* MnCuTe2 [P4/mmm]: PET-OMat-S (machine-learned potential) volume per atom 22 A^3/atom
* CaSnO2S [P4/mmm]: revPBE (remark: doubtful: it includes the strain energy of another functional's geometry) formation enthalpy -1.4 eV atom⁻¹